Computed values

Crystal & System & Theory & Remark & Magnetic moment within the SiF2's atomic spheres (at 7.51 fs) [μB] & Magnetic moment within the SiF2's atomic spheres (at 16.49 fs) [μB] & Magnetic moment within the SiF2's atomic spheres (at 26.23 fs) [μB] & Magnetic moment within the SiF2's atomic spheres (at 42.73 fs) [μB] & Magnetic moment within the SiF2's atomic spheres (at 84.73 fs) [μB] & Magnetic moment within the SiF2's atomic spheres (at 200.23 fs) [μB] \\
\hline
α-quartz SiO2(0001) with 9.7 geminal silanols per nm², then modified (OH replaced by F: 6.3 per nm²) & recoil ejection of SiF2 from the surface, single trajectory, recoil energy 17.77 eV, whole SiF$_{2}$ group kicked along the outward surface normal, 2 Si–O bonds to the surface, group's Si atom 1.28 Å below the topmost atom, 1.44 nm² cell, 0 K & r2SCAN molecular dynamics & may be off, as the trajectory didn't conserve energy well & 0.00 & 0.00 & 0.00 & 0.00 & 0.00 & 0.00 \\